Calculated properties

DD-PBE0 on HSE06 geometries predicts that an iron-for-hafnium substitution (Fe_Hf) in monoclinic HfO2 (space group #14) (charge -2, spin 2, about C1 symmetry, nucleus: O with 3 Hf at 2.09 to 2.15 Å, 2.45 Å from the atom with the most spin) has an isotropic part of the ¹⁷O hyperfine tensor of -5.02 MHz, an anisotropic ¹⁷O hyperfine coupling constant b (A∥ = a + 2b) of -1.38 MHz, a nuclear quadrupole coupling constant of ¹⁷O of 1.48 MHz and a Voronoi atomic spin population ρ of 0.024 electrons. r²SCAN+rVV10 gives the reaction P=O + HF → P(F)-OH of one molecule with one P=O bond in BPSG (Si28B6P4O75 model, Si:B:P = 14:3:2) (at one 1.45 Å bond picked as typical, with the attacked P bonded to O at 1.45, O at 1.57, O at 1.57 and O at 1.58 Å, and the double bond's O to P at 1.45 Å, the 1st of 2 such, with the molecule beside it, before it reacts) (remark: the glass is a bond-switching model) a Bader atomic charge Q of the attacked phosphorus centre of 3.80 e, a Bader charge on the O atom of the double bond of -1.46 e, a net Bader charge on the reacting molecule's F of -0.80 e and a Bader charge q(H) of the transferred atom of 0.75 e. transition-state theory on optB88-vdW//r²SCAN+rVV10 predicts that the reaction N-H* + Ru(EtCp)2 → N-Ru(EtCp)* + EtCpH (Ru(EtCp)2 = bis(ethylcyclopentadienyl)ruthenium) at a full inhibitor layer of butanoic acid (bound by nPrCOOH + NH2* → C4H7O2* + NH3; 4.3 per nm²) on NH2/NH-terminated amorphous Si3N4 (4.3 NH2/nm², 4.3 NH/nm²) (lateral cell area 1.16 nm², under 10 Pa of gas) (remark: not checked against measurements; from a constrained structure, not a true saddle; its edge-sharing tetrahedra may be unusually reactive; one patch of a glass that a learned potential made; the final products' energy is unknown; the slab has a lower form; with estimated vibrations) has a log10 of net reaction events per site per second at 150 °C, disregarding competing reactions of -62.9, a log10 of net reaction events per site per second at 250 °C, disregarding competing reactions of -51.2 and a log10 of net reaction events per site per second at 350 °C, disregarding competing reactions of -43.2. ωB97X-D3(BJ) (ωB97X-V for some structures) gives the gas-phase ligand exchange MoF5 + Si2H6 → MoHF4 + SiH3SiH2F a molar activation entropy from infinitely separated reactants along the doublet reaction path at 1 bar and 298 K of -167.1 J/(mol K) and a ΔZPE‡ (doublet, relative to separated reactants) of 6.1 kJ mol⁻¹. r²SCAN+rVV10 gives SiH2I2 on AlN(0001), top Al atoms three-quarters NH2-terminated and one-quarter NH3-terminated (non-dissociative adsorption, θ = 1.00 nm⁻²) (remark: the slab has an unscreened polarization field) a d_min(I_ads···H_surf), nonbonded of 3.20 Å, a largest change in iodine-silicon bond length on adsorption of 0.005 Å and a largest change in silicon-hydrogen bond length on adsorption of 0.003 Å. transition-state theory on r²SCAN+rVV10 predicts that the etch step (*O)2Si(OH)2 + HF(g) → (*O)SiF(OH)2 + *OH (HF breaking the Si-O back bond) on hydroxylated α-quartz SiO2(0001) surface with a geminal silanol density of 9.7 OH/nm² (surface unit cell of 1.44 nm²) (remark: this method missed its lab check on barriers) has a log10 of the gas-surface reaction rate per open site in s⁻¹ at 1 Torr and 25 °C, gas phase as the initial state of -14.4, a log10 of the gas-surface reaction rate per open site in s⁻¹ at 1 Torr and 250 °C, gas phase as the initial state of -7.2, a log10 of the gas-surface reaction rate per open site in s⁻¹ at 1 Torr and 600 °C, gas phase as the initial state of -3.3, a log10 k (k in s⁻¹) at 25 °C, starting from the adsorbed state of -13.2, a log10 k (k in s⁻¹) at 250 °C, starting from the adsorbed state of -2.1 and a log10 k (k in s⁻¹) at 600 °C, starting from the adsorbed state of 3.8. PBE0-D3(BJ) predicts that the gas-phase reaction Si(NH2)3(NMe2) → Si(NH2)2(NMe2) + NH2 has a r(Si-N), leaving ligand, reactant geometry of 1.721 Å, an overall Wiberg-Mayer bond order between the leaving ligand and the rest of the complex of 0.83, a relaxed force constant of the bond that breaks of 387 N/m, an atoms-in-molecules (AIM) charge on the leaving ligand in the reactant of -0.79 e and an electronic dissociation energy with fragments kept at their geometries in the reactant of 477 kJ mol⁻¹. r²SCAN predicts that interstitial H in amorphous In-Ga-Zn-O with an In:Ga:Zn atomic ratio of 3:1:2 (charge -1, H bonded to an O whose neighbours are Zn at 1.99 Å, Zn at 2.04 Å, In at 2.40 Å, next O at 1.72 Å from the H) (remark: a learned potential made the glass; this method's wavenumbers just missed their lab check) has an O-H stretching vibration wavenumber without anharmonic correction of 3125 cm⁻¹, an O–H bond length of 0.995 Å and a net charge on H by Bader partitioning of 0.61 e. scalar-relativistic MP2 gives a free pair of neutral bromine and krypton atoms (state: lowest found, energy reference: free atoms) (remark: not checked against measurements) an interaction energy at a separation of 0.6 Å of 1123.2 eV, an interaction energy at a separation of 0.7 Å of 636.4 eV, an interaction energy at a separation of 0.8 Å of 389.3 eV, an interaction energy at a separation of 0.9 Å of 252.6 eV, an interaction energy at a separation of 1 Å of 169.4 eV and an interaction energy at a separation of 1.1 Å of 114.7 eV. HSE06 on r²SCAN geometries predicts that an In atom (bonded to 6 O; 3.73 Å from the defect) at an O vacancy (charge +2; the missing O was bonded to 2 In and 2 Zn; nearest metals Zn at 1.8 Å, In at 2.3 Å, Zn at 2.9 Å, In at 2.9 Å and Zn at 3.2 Å) in amorphous In-Ga-Zn oxide (In:Ga:Zn = 2:1:2) (remark: such values missed their lab check, which had only other elements; a learned potential made the glass) has a ¹¹⁵In NMR quadrupolar coupling parameter C_Q of 234 MHz. r²SCAN gives a pair made of nickel at an interstitial site and substitutional boron (Ni_i–B_Si) in Si (spin magnetic moments of 1 and 0 μB in charge states 0 and -1, respectively) (remark: the carrier changes its orbital on the way; one vibration describes it poorly; from an extrapolated curve; such barriers missed their lab check, and real ones can be far lower) a Marcus activation energy for hole capture by the defect in charge state -1 of 0.00 eV. r²SCAN predicts that an O atom (bonded to 2 In and 2 Ga; 3.16 Å from the defect) at an O vacancy holding one H (charge -1; as H on metal; the missing O was bonded to 2 In and 1 Ga; nearest metals Zn at 1.7 Å, In at 2.0 Å, In at 2.5 Å, Zn at 3.0 Å and Ga at 3.5 Å) in InGaZnO4 quenched into the amorphous state at 270 K ps⁻¹ (remark: not checked against measurements; a learned potential made the glass; it may ionize in a larger cell; metals trap two of the electrons, and in HSE06 such forms are almost never as stable as charge +1; without the cell's charged background, about 0.2 eV higher per unit of positive charge; with the core hole its sign may differ) has an initial-state chemical shift of the O 1s binding energy from its mean in the defect-free film of 0.51 eV and a ΔEB(O 1s, initial state) with respect to the same site in the defect-free cell of 0.06 eV. r²SCAN predicts that a free-standing [100] nanowire (d = 1.23 nm) of Ir (space group #225) (32-atom repeat unit, axial transport at 300 K) (remark: not checked against measurements) has a ballistic conductance Gb of 15.2 G₀, a Sharvin conductance per unit cross section GSh/A of 0.993 ×10¹⁵ S/m², a per-area ballistic conductance ratio (G/A)/(G/A)_bulk of 0.491 and a (σ/τ)/(σ/τ)_bulk at equal constant τ of 0.236. HSE predicts that wurtzite AlN with La on 16.7% of the cation sites, with the dopants filling whole columns along c (stress-free, Al40La8N48 cell) (remark: the same calculation in r2SCAN+rVV10 missed its lab check) has a k_t² of 2.2 %. r²SCAN gives Hg (space group #166) (remark: the lattice has imaginary phonons at 295 K in one or more functionals) an a (hexagonal axes) of 3.909 Å and a cell dimension c referred to hexagonal axes of 6.080 Å. HSE06 ΔSCF on r²SCAN geometries predicts that a pair made of a vacancy on the titanium sublattice and a fluorine-for-oxygen substitution (V_Ti–F_O) in anatase TiO2 (space group #141) (charge -3, atom: O with 2 Ti at 1.80 to 1.84 Å, 2.0 Å from the defect) (remark: such values missed their lab check) has an O 1s core-electron binding energy shift (ΔCEBE) relative to the pristine lattice of -0.51 eV. PBEsol ΔSCF on r²SCAN+rVV10 geometries predicts that bare TaC(100) (remark: its lab check passed, but had no case like this; its calibration, in a metal, may not carry over) has a Ta 4f7/2 XPS peak position in the bulk (interior line, binding energy from the Fermi level, calibrated to one measured peak) of 23.42 eV. rev-vdW-DF2 gives adsorbed CH on the Al/Sc-terminated (111) surface of Al3Sc (1.16 nm² surface supercell) (remark: not checked against measurements; lies above a mixture of thinner and denser layers in rev-vdW-DF2) an average formation energy per adsorbate at a coverage of 5.2 nm⁻², relative to gas-phase CH4 and H2 of 1.20 eV. PBEsol + transition-state theory with r²SCAN vibrations gives V_Al–V_Mo complex in Al8Mo3 (space group #12) (lattice parameter β = 101 deg) (remark: the same calculation in r2SCAN missed its lab check on diffusion in compounds; a lower path may exist) a log10 of the defect diffusion coefficient along the b axis in cm²/s at 300 °C of -28.4. B3LYP-D4/C-PCM predicts that intermediate 1 for H3PO4-assisted Si-N hydrolysis of SiF3-NH2 (Si3N4 cluster model) in water (3 further explicit waters, etchant at 1 mol/L, associative path; at this point: adduct) has a Si–N distance to the leaving group of 1.737 Å, a silicon–oxygen distance in the new bond of 1.730 Å and an angle between the newly formed bond and the leaving-group bond of 119 degrees. r²SCAN predicts that an O vacancy with added H near the interface of amorphous SiO2 on amorphous InGaZnO4 (6.4 Å into the amorphous InGaZnO4 from interface 1) (remark: one site in one model; not checked against measurements) has a hydrogen binding energy (positive when bound, relative to the free atom) for a charge-conserving reaction at q = +1 of 3.34 eV. HSE06-D3(BJ)//r²SCAN+rVV10 gives the reaction Mo(CO)6 → Mo(CO)5* + CO at a full inhibitor layer of ethanethiol (bound by EtSH + OH* → C2H5S* + H2O; 4.5 per nm²) on amorphous Al2O3 with 7.2 OH per nm² (1.11 nm² cell) (remark: not checked against measurements; one patch of a glass that a learned potential made; the slab has a lower form) an adsorbed-product state energy with respect to the isolated reactants of 1.93 eV and a reaction energy from the separated reactants to the separated products of 1.89 eV. GGA-PBEsol predicts that (0001) cleavage through a layer of interstitial H in Co (space group #194) (1 H per 4 primitive in-plane unit cells (planar density 4.78 × 10¹⁴ cm⁻²), electrically neutral cell, cleaved between layers initially 1.98 Å apart, H on the relaxed fracture surface) has an E_vac − EF (of the face with H) of 5.1 eV. r²SCAN-D4//ωB97X-D3(BJ) gives the gas-phase dissociative ionization e⁻ + OsCp2 → OsCp⁺ + Cp + 2 e⁻ (remark: not checked against measurements) a 0 K thermochemical threshold energy of 12.74 eV.